DFT results

crystal; case; method; remark; 298 K enthalpy referenced to the isolated reactants [kJ mol⁻¹]
the reactant complex of the gas-phase reaction CH3CH2OH + Si(OCH3)(OSiH3)3 → Si(OH)(OSiH3)3 + CH3CH2OCH3; "singlet; second reactant: a molecular model of a methoxy group; surface modeled: silica"; PW6B95-D3(BJ)//ωB97X-D3(BJ); not checked against measurements; -30.9